Computed values

PBEsol gives the (110) surface of Pt2Mo-type VNi2 (Immm) (10.2 Å slab) a work function of 4.97 eV.

PBE gives a neutral O vacancy (site 3 of 8) in MgCdZn2O4 (P3m1) (48-atom cell) a mean outward shift of the defect site's first shell of neighbours of -0.166 Å and a largest shift of a host atom of 0.324 Å.